DFT results

Compound	Space group	Case	Functional	Remark	Result
NbZrAs	I4/mmm	at the lattice parameters of ZrNbSb	PET-OMat-S (machine-learned potential)	-	lowest zone-centre optic mode frequency (negative when imaginary) 84.32 1/cm
In₃Pd₂Mg	P6/mmm	-	r2SCAN	doubtful: two programs disagree under PBEsol	lowest zone-centre optic mode frequency (negative when imaginary) -59.68 1/cm
ordered Si₀.₁₂₅Ge₀.₈₇₅	P-4m2	pressure: 8 GPa	LDA	without LO-TO splitting	highest phonon wavenumber at q = 0 (without LO–TO splitting) 431 1/cm
SrNiTeO6	P312	-	r2SCAN	-	electron effective mass m* 2.27 m_0
CdMgTeS	Pm	shear strain of +3.6% between the [001] and [010] directions	HSE06	-	calculated minimum direct band gap 1.886 eV; strain energy E_s 1.457 meV per atom; σ_shear 0.438 GPa
Mo₂Ti₃Si₃C₈	P3m1	-	HSE06	-	density of states within about 0.4 eV of the Fermi energy 0.236 states/eV per atom
PtPdTiZrSi₂	I2₁2₁2₁	-	Hartree-Fock	-	atomic volume 18.3 Å^3/atom
TiFeB2	Amm2	-	HSE06	without LO-TO splitting	highest phonon wavenumber at q = 0 (without LO–TO splitting) 838 1/cm